Simulation summary

F-terminated m-ZrO2(-111) (18.0 F nm⁻²), reaction Zr* + 4 F* + 3 SiCl4(g) → Zr vacancy + ZrFCl3(g) + 3 SiFCl3(g) at a top Zr atom (originally bonded to already come out onto the surface, 6.4 Å from its site, and has 6 F), in a rebuilt form of the surface, 1.33 nm² cell by r2SCAN+rVV10 (remark: this method missed its lab check on which materials etch; the surface has many rebuilt forms, and lower ones may exist; the surface is metastable, as it has a lower form) → net reaction energy per atom removed 1.49 eV
atomic O adsorbed on fluorinated α-Al2O3(0001), with 15.3 bridging F per nm², coverage 0.73 per nm², reacted: OF (with F from the surface, on Al) by r2SCAN+rVV10 (remark: not checked against measurements; other products may be lower) → adsorption energy of the reacted state relative to the gas-phase molecule (negative if exothermic) -0.21 eV
m-HfO2 (-111) slab in vacuum (P21/c, 3 cation layers), with 4 × (O replaced by 2 F) on each face per 44 Å² cell by r2SCAN+rVV10 (remark: not checked against measurements) → mean bond length of F bound to 3 cations (inside the film) 2.30 Å, mean Bader charge of F bound to 3 cations (inside the film) -0.80 e
substitutional Ge on the Mo site in freestanding 2H-MoS2 monolayer by dielectric-dependent range-separated hybrid r2SCAN → highest stable charge state 1 e, lowest accessible stable charge state q -2 e